crystal	symmetry	case	theory	remark	result
Sc5SnBi4	I4/m	(100) surface, 9.4 Å film	r²SCAN	-	DOS within ~0.2 eV of EF 0.448 states/eV per atom
Na2UTe2O10	C2/m	neutral O vacancy (V_O) (site 4 of 5), supercell of 30 atoms	GGA-PBEsol	-	max. displacement of host atoms 0.390 Å
KLi2LuSb2	P-3m1	Na on the Li site (Na_Li), sublattice concentration 1/18	HSE	-	energy of substitution 0.57 eV
Sr2GaAl7	P-4m2	Li substituting for Ga, 1 in 4	r2SCAN+SOC	-	DOS within ~0.4 eV of EF 0.236 states/eV per atom
Ag4TiTe4	I-42m	-	GGA-PBEsol	-	atomic volume 27.8 Å3/atom
Pd8AuSn6	R-3	Pt on the Pd site (Pt_Pd) (12-fold site), sublattice concentration 1/16	GGA-PBEsol	-	DOS within ~0.4 eV of EF 0.394 states/eV per atom
HgIn4P4S	R3m	Sb on the S site (Sb_S), sublattice concentration 1/4	r²SCAN	-	lattice constant a 4.181 Å; lattice parameter c 51.84 Å; average distance from the dopant site to its 4 nearest neighbors 2.748 Å; volume change per atom 1.357 %
BaCrNiAs2	I-4m2	neutral Ba vacancy, 25-atom cell, from the pure elements	GGA-PBEsol	-	formation enthalpy 2.50 eV
Ca2CoMoO6	I4/m	-	r²SCAN	-	enthalpy of formation -2.52 eV per atom
NbIr8	I4/mmm	-	HISS	-	DOS within ~0.2 eV of EF 0.569 states/eV per atom
BaLa2Co	R-3m	-	GGA-PBEsol	-	enthalpy of formation -0.03 eV per atom
CaO3	Aea2	-	GGA-PBEsol	-	atomic volume 12.0 Å3/atom
Fe7CoB4	Amm2	Cr on the Fe site (Cr_Fe) (site 2 of 5), sublattice concentration 1/21	r²SCAN	-	DOS within ~0.4 eV of EF 0.515 states/eV per atom; spin polarization around the Fermi energy -38.08 %; total magnetization of the cell 51.12 μB; maximum local spin moment 2.704 μB
Hf2TiSSe5	P3m1	-	r2SCAN+D3(BJ)	-	calculated energy of the lowest unoccupied state relative to the highest occupied state 0.177 eV
K3Au3As2	R-3m	Pb on the Au site (Pb_Au), sublattice concentration 1/12	WC	doubtful	total magnetization of the cell 0.333 μB; maximum local spin moment 0.132 μB
Ge3Si2C (11-20) surface	P3m1	film 7.4 angstroms in thickness	GGA-PBEsol	-	work function 4.64 eV
ordered AlTa0.5Nb0.5O4	C2	-	r²SCAN	-	lattice constant a 6.323 Å; lattice parameter b 10.10 Å; lattice parameter c 4.698 Å
Mn2Zr2CGe2 (100) surface	I4/mmm	film 7.6 angstroms in thickness	HSE03	-	DOS within ~0.2 eV of EF 0.452 states/eV per atom; spin polarization around the Fermi energy -24.48 %; maximum local spin moment 3.981 μB
ordered In1.5Ga1.5S4	Imm2	neutral In vacancy (V_In) (6-fold site), 28-atom cell, chemical potentials of the pure elements	r2SCAN+rVV10	doubtful: it includes the strain energy of another functional's geometry	formation enthalpy 0.27 eV
Zr4RuRh	P4/mmm	neutral Rh vacancy (V_Rh), supercell of 24 atoms	HSE	-	DOS within ~0.4 eV of EF 0.626 states/eV per atom
beta-cobalt pyrophosphate (110) surface	-	film 5.0 angstroms in thickness	HSE	doubtful: the cell's symmetry or starting geometry may have kept it from a lower structure	surface formation energy 0.47 J m⁻²
CsScGeBr6 (11-20) surface	P312	film 10.5 angstroms in thickness	PET-OMat-S (machine-learned potential)	-	surface formation energy 0.10 J m⁻²
Ta4W	-	film, in (100) orientation,, approx. thickness: 7 Å, orientation: {210} (parent cubic basis), substitution: Mo for outermost Ta	HSE	-	work function 4.13 eV
LaZn2GaAl	Imm2	-	r2SCAN+SOC	-	DOS within ~0.2 eV of EF 0.273 states/eV per atom
Pt5AgZn6	Cmmm	-	GGA-PBEsol	-	compression modulus 187 GPa
Al4Ta2C5	C2/m	neutral C vacancy (next to 4 Al), 33-atom cell, from the pure elements	r²SCAN	-	formation enthalpy 1.59 eV
Zn8S7Se	P-4m2	Hg substituting for Zn (site 3 of 4), 6.25% Hg	M05-2X	-	calculated largest energy gap near the Fermi level 4.998 eV; calculated energy of the lowest unoccupied state relative to the highest occupied state 4.998 eV
Hf2FePdCu2Al2	Pmm2	Ni on the Pd site (Ni_Pd), sublattice concentration 1/4	r²SCAN	-	DOS within ~0.4 eV of EF 0.434 states/eV per atom; total magnetization of the cell 0.000 μB; maximum local spin moment 1.957 μB
LiBa3SrB3N6	R-3m	-	r²SCAN	-	electron effective mass m* 0.40 m_0
ordered Ge0.25Si0.75	Pmm2	neutral Ge-on-Si antisite (Ge_Si) (next to 1 Ge and 3 Si), supercell of 32 atoms, under germanium-rich conditions	SCAN+rVV10	doubtful: it includes the strain energy of another functional's geometry	formation enthalpy 0.03 eV
NiAs-type IrSn	-	Ca on the Sn site (Ca_Sn), dopant: Ca, 6.25%	GGA-PBEsol	-	DOS within ~0.4 eV of EF 0.477 states/eV per atom
rock salt thorium monocarbide	-	O on the C site (O_C), sublattice concentration 1/16	HISS	-	DOS within ~0.4 eV of EF 0.183 states/eV per atom